Calculated properties

crystal  symmetry  theory  CIELAB lightness L*  a* (CIELAB colour)  CIELAB yellow-blue coordinate b*  CIE 1976 a,b chroma
Pd2Ag5Au2  P-1, no. 2  DFT (r2SCAN)  81  2  6  6
Hf3Ta2Ge3  P63/mcm, no. 193  DFT (r2SCAN)  78  -1  4  4
La3Se5  P63/mcm  r²SCAN+rVV10  58  -1  -8  9
HfNb2Mn  Immm  DFT (r2SCAN)  82  -1  -1  2
PrPdSb  P63/mmc, no. 194  DFT (r2SCAN)  73  5  8  9
Ca3Pd  Pnma, no. 62  DFT (r2SCAN)  86  -3  14  14
Zr2Ag  Cmcm, no. 63  DFT (r2SCAN)  81  3  3  4
CaAg2Ge  Cm, no. 8  DFT (r2SCAN)  77  2  1  2